Task: estimate the HSE06-D3(BJ)//r2SCAN+rVV10 with a CCSD(T) cluster correction result for the reaction O-H* + O-Si(OH)3* → (O)2Si(OH)2* + H2O (condensation; following O-H* + SiCl4 → O-SiCl3* + HCl and then O-SiCl3* + H2O → O-SiCl2(OH)* + HCl and then O-SiCl2(OH)* + H2O → O-SiCl(OH)2* + HCl and then O-SiCl(OH)2* + H2O → O-Si(OH)3* + HCl; the grafted Si is bonded to one O of the surface) on a-SiO2 surface with an areal OH density of 4.1 × 10¹⁴ cm⁻² (1.45 nm² supercell) (remark: not checked against measurements; one patch of a glass that a learned potential made).
Answer: activation barrier (largest energy increase from a minimum to a saddle) 1.21 eV and back-reaction barrier, largest climb from a minimum to a saddle point 0.99 eV

Task: estimate the HSE06-D3(BJ)//r2SCAN+rVV10 result for the reaction SbH3(g) → SbH2* + H* (dissociative adsorption) at the two atoms of one dimer (bare Ge and bare Ge) on otherwise Cl-covered Ge(001) with a (2×1) reconstruction (2.56 nm² surface cell) (remark: r2SCAN+rVV10 missed its lab check on barriers).
Answer: activation energy from the adsorbed state 0.79 eV, apparent barrier referenced to separated reactants -0.70 eV and reverse reaction barrier 1.62 eV